Simulation summary

Task: estimate the HSE06 result for the (101) facet of LiYS₂ (lithium yttrium sulfide) (I4₁/amd, no. 141) (9.7 Å slab).
Answer: surface energy 0.49 J/m²

Task: estimate the HSE06 result for a neutral Ru vacancy (V_Ru) in Ta-W-Ru compound Ta₂W₂Ru (I4/mmm, no. 139) (25 atoms per supercell, pure elements as reference) (remark: doubtful: it includes the strain energy of another functional's geometry).
Answer: formation energy 2.53 eV